r2SCAN+rVV10 gives trigonal Nb3Mn8Si (P3m1) (remark: doubtful) a density of states within about 0.4 eV of the Fermi energy of 0.926 states/eV per atom, a spin polarisation near the Fermi level of -7.47 % and a largest single-site spin moment (m_max) of 2.635 μB. DFT (r2SCAN) predicts that a germanium atom occupying a phosphorus lattice site (site 3 of 4) in rhombohedral InAl6P4As3 (R3m) (1 in every 12 substituted) has a unit-cell edge length a of 3.981 angstrom, a c-axis length of 68.47 angstrom, an average bond length at the dopant site (4 nearest neighbors) of 2.487 angstrom and a relative change in volume per atom of 0.630 %. DFT (LDA) predicts that a neutral H interstitial in SnGe5Si8 (R3m) (42-atom cell, from the pure elements) (remark: doubtful: it includes the strain energy of another functional's geometry) has an energy of formation of 1.1 eV. DFT (r2SCAN) gives a germanium atom occupying an oxygen lattice site in rhombohedral Fe2O3 (R-3c) (1 in every 24 substituted) (remark: doubtful: it includes the strain energy of another functional's geometry) a substitutional energy of 2.8 eV. DFT-PBEsol predicts that the neutral carbon vacancy (site 2 of 3) in rhombohedral Ti3Nb2Al2C3 (R3m) (40-atom cell, chemical potentials of the pure elements) has an energy of formation of 2.4 eV. PET-OMat-S (machine-learned potential) gives a silver atom occupying a cadmium lattice site (site 2 of 2) in rhombohedral Cd2AlBiO6 (R3) (1 in every 8 substituted) a substitutional energy of 2.7 eV. TM gives neutral antisite magnesium on the strontium sublattice in cubic BaSrMgTaO6 (F-43m) (40-atom cell, chemical potentials of the pure elements) (remark: doubtful: it includes the strain energy of another functional's geometry) an energy of formation of 2.9 eV. DFT-PBEsol predicts that monoclinic Ca4GeTe2S3 (C2) has an optical absorption threshold at 10 per micron of 2.598 eV, a R(589 nm) of 29.18 %, a RI at 589 nm of 3.349, a k at 589 nm of 0.047, a RI at 193 nm of 1.641 and a k at 193 nm of 1.926. hybrid DFT (HSE06) gives a copper atom occupying a silver lattice site in orthorhombic AgCNS (Pnnm) (1 in every 8 substituted) a substitutional energy of -0.2 eV. DFT-PBEsol predicts that monoclinic Li2CuSbS4 (Pc) has a ρ of 3.297 g/cm^3, a nearest-neighbor distance averaged over all atoms of 2.315 angstrom, a unit-cell edge length a of 6.330 angstrom, a cell length b of 6.648 angstrom, a c-axis length of 10.06 angstrom and an angle β between the conventional lattice vectors a and c of 128.8 °. DFT (r2SCAN) gives an orthorhombic Pt2Al(1 0 0) slab (Pnma) (film thickness 5.4 Å) (remark: doubtful: the cells may differ in a second way, such as a distortion that only some of them made, so their differences needn't come from the stated change) a γ_surf of 1.9 J m⁻². MS1 predicts that a carbon atom occupying an oxygen lattice site in anti-ThCr2Si2-type La2BiO2 (1 in every 10 substituted) (remark: doubtful: it includes the strain energy of another functional's geometry) has a substitutional energy of 8.5 eV. DFT (r2SCAN) gives Cd6Se5Te (P31m) an average electron effective mass of 0.10 m0. r2SCAN+D3(BJ)-ATM gives a sheet of SnPt2O6 (C2/m) (2 layers) a valence band maximum below the vacuum level of 7.4 eV. SG4 predicts that an antimony atom occupying a zinc lattice site (next to 4 Te) in monoclinic Hg2Zn2STe3 (Cm) (1 in every 8 substituted) (remark: doubtful: it includes the strain energy of another functional's geometry) has a substitutional energy of 2.2 eV. hybrid DFT (HSE06) gives GdPd2Si (Pnma) a density of states within about 0.4 eV of the Fermi energy of 0.307 states/eV per atom, a spin polarisation near the Fermi level of 9.80 % and a largest single-site spin moment (m_max) of 7.102 μB. DFT (r2SCAN) predicts that a (100) film of MoAlSb (approximately 9 Å thick, with Ga on the outermost Al sites) has a density of states within about 0.2 eV of the Fermi energy of 0.695 states/eV per atom. HSE12s predicts that the (11-20) surface of MnFe2Ni (P3m1) (7.3 Å film) (remark: doubtful: it includes the strain energy of another functional's geometry) has a γ_surf of 0.9 J m⁻². DFT-PBEsol predicts that triclinic Ti7WO16 (P1) (remark: doubtful: the cell and its end members may not have kept one structure) has a ΔH_mix relative to TiO2 (P21/c) and WO2 (P21/c) of -7.391 meV atom⁻¹. r2SCAN+rVV10 predicts that Bi substituting for Sb (6-fold site) in KV3Sb5 (P6/mmm) (1 in 15) has a density of states within about 0.4 eV of the Fermi energy of 0.582 states/eV per atom. r2SCAN+D3(BJ) predicts that a neutral S-on-Pt antisite (site 3 of 5) in Pt5S5Se3Te2 (P3m1) (45-atom cell, from the pure elements) has an energy of formation of 2.4 eV. DFT-PBEsol gives rhombohedral LaYS2 (R-3m) a mean atomic volume of 22 Å^3/atom. PET-OMat-S (machine-learned potential) predicts that tetragonal GdZnAsO (P4/nmm) has a mean atomic volume of 18 Å^3/atom. WC predicts that an antimony atom occupying a titanium lattice site in tialite (Al2TiO5) (1 in every 6 substituted) has a total spin moment per cell of 0.998 μB and a largest single-site spin moment (m_max) of 0.229 μB. DFT (r2SCAN) predicts that the neutral bromine vacancy (site 1 of 2) in orthorhombic Rb4AuBr3 (Cmmm) (32-atom cell, chemical potentials of the pure elements) has an energy of formation of 4.4 eV. DFT-PBEsol gives an iridium atom occupying a cobalt lattice site in trigonal Hf3Co2Cu3 (P31m) (1 in every 6 substituted) a substitutional energy of -0.5 eV. In the lab, Al0.4Ga0.6Sb (alloy, F-43m) shows a band gap of 1.16 eV (300 K, cast ingot, p-type 8.6e17 to 2.8e18 cm-3, optical). HISS predicts that a monoclinic Ga3Al2Sb5(1 0 0) slab (C2) (film thickness 14.5 Å) has a calculated direct band gap of 0.965 eV. hybrid DFT (HSE06) predicts that triclinic In5SnSbAs2Te (P1) has a calculated band gap of 0.2 eV. DFT (r2SCAN) gives triclinic SrCaIn2Al2TeSe7 (P1) an average electron effective mass of 0.27 m0. hybrid DFT (HSE06) predicts that the (11-20) surface of CaZn (R-3m) (10.9 Å film) has a density of states within about 0.2 eV of the Fermi energy of 0.804 states/eV per atom. r2SCAN+rVV10 gives Ti2Mn2IrCoGe2 (P-4m2) a density of states within about 0.4 eV of the Fermi energy of 0.213 states/eV per atom. MACE-MPA-0 (machine-learned potential) predicts that a tetragonal Mg4Sc5Al(1 1 0) slab (P4/mmm) (film thickness 9.9 Å) has a γ_surf of 1.0 J m⁻².